With r²SCAN, we obtain for the (0001) face of Ca2CuZn2P3 (P63/mmc) (terminated by Zn over P) an E_surf of 0.58 J m-2.
With r²SCAN, we obtain for the (100) face of YbCu (Pnma) (terminated by Cu over Yb) an outward relaxation of surface Cu atoms relative to the slab center of -0.24 Å.
Calculations on a random substitutional alloy of CuB0.25In0.75Se2 (I-42d) with r²SCAN yield a mean In–Se NN distance of 2.61 Å and a mean B–Se NN distance of 2.13 Å.
Measurements on ZnSnP2 (chalcopyrite, I-42d) find an electron affinity of 4.25 eV. Calculations on the (001) face of chalcopyrite zinc tin diphosphide (terminated by a half-occupied layer of P over ZnSn, from the bulk band edges) with HSE yield an electron affinity χ of 3.97 eV.